{"formula": "Pd2Ag5Au5", "sg": "C2/m", "xc": "DFT (r2SCAN)", "volume per atom [Å3/atom]": 16.9}
{"formula": "Ac2GaN3", "sg": "P21/c", "xc": "r2SCAN+rVV10", "density [g/cm³]": 9.11, "decomposition energy (negative if stable) [meV atom⁻¹]": 23, "E_coh [eV per atom]": 5.38}